## Ba4Ag2Ga (R-3m), lead replacing silver, substitution level 1/8
HSE06 results
substitution energy E_sub: -0.8 eV

## AgAuS (P21/m), As substituting for S, 1 in 12
rVV10 results
substitution energy E_sub: 1.1 eV

## fcc Ni, substitutional rhenium atom, substitution level 1/27
PBEsol results
substitution energy E_sub: 0.1 eV

## LiNbO3-type ZnGeO3 (R3c), cobalt replacing zinc, substitution level 1/8
r2SCAN+rVV10 results
remark: doubtful: it includes the strain energy of another functional's geometry
substitution energy E_sub: 1.1 eV

## Sc2MoAl3 (R-3m), hafnium replacing scandium, substitution level 1/16
PBEsol results
substitution energy E_sub: 0.1 eV

## La3Ag3In (P-1), Au substituting for Ag (next to 1 Ag, 1 In and 7 La), 1 in 12
r2SCAN results
substitution energy E_sub: -1.2 eV

## cubic Laves phase YCo2, calcium replacing yttrium, substitution level 1/8
BEEF-vdW results
remark: doubtful: it includes the strain energy of another functional's geometry
substitution energy E_sub: 0.9 eV

## Mg2ZrRh (F-43m), Sn substituting for Mg (next to 4 Mg and 4 Zr), 1 in 16
r2SCAN results
substitution energy E_sub: -1.0 eV

## Ga5Al3P5As3 (P1), silicon replacing aluminum (next to 1 As, 1 Ga and 2 P), substitution level 1/6
vdW-DF3-opt1 results
remark: doubtful: it includes the strain energy of another functional's geometry
substitution energy E_sub: 1.2 eV

## NbPt5Pd2 (I4/mmm), molybdenum replacing niobium, substitution level 1/5
PET-OMAD-S (machine-learned potential) results
substitution energy E_sub: 1.7 eV

## magnetite (Fe3O4), chlorine replacing iron (4-fold site), substitution level 1/12
PBEsol results
remark: doubtful: the cell isn't fully relaxed
substitution energy E_sub: 3.2 eV

## A15 V3Au (Pm-3n), germanium replacing gold, substitution level 1/8
MS-PBEl results
remark: doubtful: it includes the strain energy of another functional's geometry
substitution energy E_sub: -1.4 eV

## Hf4C2SbTe (P-6m2), molybdenum replacing antimony, substitution level 1/4
rMS-RPBEl results
remark: doubtful: it includes the strain energy of another functional's geometry
substitution energy E_sub: 2.6 eV

## Ca4PdN2 (Cmcm), strontium replacing calcium (4-fold site), substitution level 1/16
TM results
remark: doubtful: it includes the strain energy of another functional's geometry
substitution energy E_sub: 0.2 eV

## Cd4SSe3 (Pmm2), Cl substituting for S, 1 in 4
r2SCAN results
remark: doubtful
substitution energy E_sub: 0.5 eV

## W3P (C2), arsenic replacing phosphorus, substitution level 1/8
SOGGA results
substitution energy E_sub: 1.7 eV